First-principles data

Na2ZnSi3O8 (P21) | r²SCAN | bulk modulus B0: 51 GPa
LaCu₄Ag intermetallic (#216) | r²SCAN | reflectivity for light of wavelength 450 nm: 47 % | reflectivity for light of wavelength 550 nm: 57 % | reflectivity for light of wavelength 633 nm: 57 % | reflectivity for light of wavelength 650 nm: 57 %
barium indium uranium sulfide Ba₂InUS₆ (#14) | HSE | calculated minimum direct energy gap: 2.31 eV
Cs3(O2)2 (Fdd2) | r²SCAN+rVV10 | Cs 5p orbital occupancy per atom: 5.9 | VBM-referenced center of mass of the occupied Cs 5p partial DOS: -8.49 eV | O 2p orbital occupancy per atom: 4.5 | VBM-referenced center of mass of the occupied O 2p partial DOS: -3.39 eV